| Compound | Symmetry | System | Theory | Remark | Result |
|---|---|---|---|---|---|
| Ti$_{2}$Cr | #139 | (001) biaxial strain, ε = -3% | MACE-MPA-0 (machine-learned potential) | - | energy relative to the unstrained cell 17.63 meV/atom; mean in-plane stress, positive in tension -6.557 GPa |
| Pb$_{3}$Sn$_{3}$Se$_{4}$Te$_{2}$ | #12 | under +2.25% shear between [010] and [001] | DFT-r2SCAN | - | energy relative to the unstrained cell 0.836 meV/atom; shear stress 0.394 GPa |
| LiLuNiPb | #216 | +1.5% (001) biaxial strain, out-of-plane dimension fixed | MACE-MPA-0+D3(BJ) (machine-learned potential) | - | energy relative to the unstrained cell 5.436 meV/atom; mean in-plane stress, positive in tension 3.315 GPa |
| Sr$_{4}$AuZn$_{3}$ | #25 | -3% (001) biaxial strain, out-of-plane dimension fixed | DFT-PBEsol | doubtful | energy relative to the unstrained cell 12.36 meV/atom |
| ordered GaTa$_{0.25}$Nb$_{0.75}$O$_{4}$ | #5 | -3.6% strain applied along the [001] axis | PET-OMat-S+D3(BJ) (machine-learned potential) | - | energy relative to the unstrained cell 11.58 meV/atom; uniaxial stress, positive in tension -9.439 GPa |
| ordered Mg$_{0.2}$Cd$_{0.4}$Hg$_{0.4}$Se | #119 | +1.6% (001) biaxial strain, out-of-plane dimension fixed | DFT-r2SCAN | - | energy relative to the unstrained cell 4.414 meV/atom; mean in-plane stress, positive in tension 1.611 GPa |
| FeTi$_{2}$Si$_{2}$ | #127 | (100) biaxial strain, ε = +1% | DFT-r2SCAN | doubtful | energy relative to the unstrained cell 1.737 meV/atom; mean in-plane stress, positive in tension 2.429 GPa |
| L12 TiPd$_{3}$ | - | (111) biaxial strain, ε = -2.4% | DFT-HSE06 | - | energy relative to the unstrained cell 22.84 meV/atom; mean in-plane stress, positive in tension -10.97 GPa |
| SrRuO$_{3}$ | #62 | under +1.12% shear between [010] and [100] | MACE-MPA-0 (machine-learned potential) | - | energy relative to the unstrained cell 0.299 meV/atom; shear stress 0.676 GPa |
| Co$_{2}$Ag$_{2}$Ir$_{3}$ | #8 | (001) biaxial strain, ε = +0.8% | DFT-r2SCAN | doubtful | energy relative to the unstrained cell 1.249 meV/atom; mean in-plane stress, positive in tension 1.596 GPa |
| Ca$_{3}$NiMnO$_{6}$ | #167 | (11$\bar{2}$0) biaxial strain, ε = -1.2% | MACE-MPA-0 (machine-learned potential) | not the ground state | energy relative to the unstrained cell 2.647 meV/atom; mean in-plane stress, positive in tension -3.044 GPa |
| NiVO4 | Imma | +2.4% biaxial strain in the (001) plane | CHGNet 0.3.0 (machine-learned potential) | - | energy relative to the unstrained cell 7.430 meV/atom; mean in-plane stress, positive in tension 4.709 GPa |
| WTeO6 | Cmmm | +1.6% biaxial strain in the (100) plane, other dimensions held | DFT-r2SCAN | - | energy relative to the unstrained cell 10.88 meV/atom; mean in-plane stress, positive in tension 7.586 GPa |
| ordered Zr$_{0.25}$Ti$_{0.75}$O$_{2}$ | #6 | +1.2% strain applied along the [010] axis | rigid-ion Morse (force field) | - | energy relative to the unstrained cell 1.582 meV/atom; uniaxial stress, positive in tension 3.512 GPa |
| V$_{5}$Ru$_{2}$Fe | #139 | -2% strain applied along the [001] axis | MACE-MPA-0 (machine-learned potential) | - | energy relative to the unstrained cell 3.938 meV/atom; uniaxial stress, positive in tension -4.691 GPa |
| C$_{6}$F$_{4}$I$_{2}$ | #14 | (001) biaxial strain, ε = +2% | PET-MAD-S 1.6+D3(BJ) (machine-learned potential) | - | energy relative to the unstrained cell 0.305 meV/atom; mean in-plane stress, positive in tension 0.071 GPa |